Computed values

- GaSb (F-43m) with Mg on 1.56% of the Ga sites (2.7×10²⁰ cm⁻³), periodic array of neutral dopants, at the undoped r2SCAN+rVV10 lattice, no spin-orbit coupling: TASK on r2SCAN geometries (remark: the same calculation in HSE06 missed its lab check) computed change in the band gap (undoped host with as many holes in jellium) 0.000 eV, rise of the absorption edge (undoped host with as many holes in jellium) 0.321 eV, optical effective mass (undoped host with as many holes in jellium) 0.293 m_e, unscreened plasma energy (undoped host with as many holes in jellium) 1.14 eV
- bare Si0.5Ge0.5(100), with buckled dimers (p(2×2)), O atom (bonded to Mo) of intact adsorbed MoO2Cl2, coverage 0.82 per nm²: HSE06 ΔSCF on r2SCAN+rVV10 geometries (remark: its lab check passed, but had no case like this; one random arrangement of the alloy; at best metastable, as a reacted form is lower; less sure, as electrons probably drifted into a level that the hole pulls down) core-level O 1s binding energy (from the vacuum level of the adsorbate-free surface, calibrated to one measured line) 536.07 eV
- reaction PtF6(g) + 3/2 (CH3)2NNH2(g) → Pt(s) + CH3NCH2(g) + HCN(g) + 1/2 N2(g) + 6 HF(g): ωB97M-V with measured sublimation enthalpies (remark: this method missed its lab check) reaction enthalpy at 298 K -10.01 eV
- reaction IrO(MeCp)* → Ir(MeCp)* + O* on Ir(111): harmonic transition-state theory on r2SCAN+rVV10//rev-vdW-DF2 (remark: the same calculation in rev-vdW-DF2 missed its lab check on barriers; an adsorbate's ring lies on the surface, and has nearly left its metal) log10 of the forward rate constant in s⁻¹ (200 °C) 8.0, log10 of the forward rate constant in s⁻¹ (300 °C) 9.1, log10 of the forward rate constant in s⁻¹ (400 °C) 9.9